Computed values

Task: estimate the r2SCAN+SOC result for FeCr2O8(NO2) [C2/m].
Answer: magnetic anisotropy constant 0.065 MJ/m³ and magnetic anisotropy energy 0.071 meV per magnetic atom